Computed values

ZrWC2(11-20) surface (P-6m2, #187), 4.6-Å-thick slab; WC (remark: doubtful: it includes the strain energy of another functional's geometry); surface energy 2.9 J/m²
ordered NaCl0.2Br0.8 (I4/mmm, #139); DFT (PBE); lattice constant a 4.232 Å; lattice constant c 29.87 Å; density 2.918 g/cm³; mean distance to the nearest neighbour 2.938 Å; shortest distance between two atoms 2.868 Å
w-boron nitride(11-20) surface, 7.7-Å-thick slab; DFT (PBE); electron affinity 2.7 eV [experiment: BN (cubic, F-43m): electron affinity -0.3 eV]
aluminium oxychloride (Pmmn, #59), 2D slab, 3-layer; HSE06@PBE; ionization potential 8.9 eV
hafnium, (11-20)-oriented film, approximately 10 Å thick, with Nb on the outermost Hf sites; DFT (PBEsol); work function 4.0 eV
PbGeCSi (R3m, #160), neutral C vacancy defect, cell size N_atoms = 28; DFT (PBE); density of states within about 0.4 eV of the Fermi level 0.220 states/eV per atom
CaGe2 (P-3m1); DFT (PBE); lattice constant a 4.108 Å; lattice constant c 4.881 Å
ScSbSTe2 (R3m, #160), 2D slab, 3-layer; PBE+D3(BJ) (remark: doubtful); work function 3.2 eV